1. MgHg4Se4Te (I-4m2), +3.6% biaxial strain in the (001) plane, other dimensions held: PBEsol lowest Γ-point phonon frequency excluding acoustic modes (imaginary reported as negative) 21.32 1/cm
2. CuHf2Bi3 (P-4m2, tetragonal): vdW-DF-cx lowest Γ-point phonon frequency excluding acoustic modes (imaginary reported as negative) 25.09 1/cm